Computed values

Formula, Symmetry, Method, Mean atomic volume [Å³/atom]
Ga3AlP2SbAs, P1, GFN1-xTB (tight binding), 23.7